Computed values

Crystal; Space group; Method; Volume [Å³/atom]
tetragonal titanium copper phosphide TiCu₃P₂; No. 129; r2SCAN+rVV10; 13.2
SrNiAg; P21/m; DFT (r2SCAN); 23.2
triclinic tin molybdenum oxide Sn₂MoO₇; No. 1; r2SCAN+rVV10; 12.0
HfNbCu2; Pm-3m; DFT (r2SCAN); 15.8
Co2HfSnO6; Pna21; r2SCAN+U+rVV10; 11.9
monoclinic calcium lanthanum germanide Ca₂La₃Ge₅; No. 14; DFT (r2SCAN); 26.4
tetragonal InSnSiSb; No. 129; r2SCAN+rVV10; 27.0
monoclinic platinum zirconium iridium sulfide PtZrIrS₅; No. 10; r2SCAN+rVV10; 19.5
rhombohedral aluminum chromium titanium nitride AlCr₂TiN₄; No. 166; DFT (r2SCAN); 8.9
monoclinic zirconium tungsten sulfide ZrWS₅; No. 11; r2SCAN+rVV10; 20.1
monoclinic Cs₂AgCu₂Fe₂TaSe₈; No. 3; DFT (r2SCAN); 31.1
triclinic zirconium tungsten molybdenum oxide ZrWMoO₇; No. 2; r2SCAN+rVV10; 11.8
AgAuF2; R-3m; r2SCAN+rVV10; 14.8
orthorhombic indium tungsten oxide In₂WO₃; No. 63; DFT (r2SCAN); 18.0
rhombohedral indium tin antimonide InSn₃Sb; No. 160; r2SCAN+rVV10; 34.9
hexagonal indium niobium oxide In₂NbO₅; No. 194; DFT (r2SCAN); 14.7
Nb6Si4H; Pm; DFT (r2SCAN); 14.6
orthorhombic Ni₂MnGeO₆; No. 33; r2SCAN+U; 10.0
orthorhombic barium titanium oxide BaTi₂O₄; No. 59; r2SCAN+U; 14.5
tetragonal Be₄BN; No. 141; DFT (r2SCAN); 7.1
rhombohedral tungsten beryllium carbide W₂Be₂C₃; No. 166; DFT (r2SCAN); 8.7
PrCoSnH2; P63/mmc; DFT (r2SCAN); 14.4
monoclinic cobalt gold selenide Co₂Au₂Se₅; No. 10; r2SCAN+rVV10; 19.9
cubic intermetallic MoIrAl₃; No. 221; DFT (r2SCAN); 15.0